{"compound": "pyrochlore yttrium dititanate", "method": "HSE06", "remark": "the highest polar mode's", "TO phonon at Γ [cm⁻¹]": 555}
{"compound": "RbAuI3", "space_group": "No. 12", "method": "optB88-vdW", "theoretical least direct gap [eV]": 0.56}
{"compound": "Li2EuGeS4", "space_group": "No. 121", "method": "vdW-DF3-opt2", "volume [Å³/atom]": 20.0}
{"compound": "delta-yttrium dihydride", "space_group": "No. 225", "experiment": "a = 5.199 Å (fluorite type)", "method": "PBE0", "lattice constant a [Å]": 5.190}